First-principles data

WMoSi4 (Cmmm), (100) surface, 6.8 Å film by DFT-PBE → mean NN distance 2.557 angstrom, slab thickness between the outermost nuclei 4.595 angstrom, closest atom–atom distance 2.524 angstrom
ordered Al0.5Ga0.5P (11-20) surface (P3m1, No. 156), 3.9 Å thick layer by DFT-PBE → surface energy σ 0.61 J m⁻²